r2SCAN ΔSCF on r2SCAN+rVV10 geometries gives a Br atom (bonded to Zr; one of 4 alike) of gaseous zirconium tetrabromide (ZrBr4) (isolated molecular species) (remark: its lab check passed, but lacked some of these elements) a core-level Br 3d5/2 binding energy (from the vacuum level, calibrated to one measured line) of 76.07 eV, a core-level Br 3d5/2 binding-energy shift (relative to Br bonded to H in gaseous HBr) of -1.29 eV, an initial-state part of the Br 3d5/2 shift (relative to Br bonded to H in gaseous HBr) of 0.09 eV and a final-state (screening) part of the Br 3d5/2 shift (relative to Br bonded to H in gaseous HBr) of -1.38 eV.